ordered Sn₀.₅Si₀.₅O₂ in P321 by MACE-MPA-0+D3(BJ) (machine-learned potential) -> mean atomic volume 19.4 Å³ per atom
Cd₂PtY₃ in P-3m1 by HSE06 hybrid DFT (remark: doubtful: it includes the strain energy of another functional's geometry) -> formation energy per atom -0.70 eV per atom